When Mg-for-Al substitution at the (10-10) 180° domain wall of wurtzite-structure AlN (the zigzag inversion boundary IDB*, charge -1, one defect per 93 Å² of wall, wall moving held flat) is calculated with HSE06 on r2SCAN+rVV10 geometries (remark: not checked against measurements), the activation energy for motion of an equal area of pristine domain wall is 3.071 eV.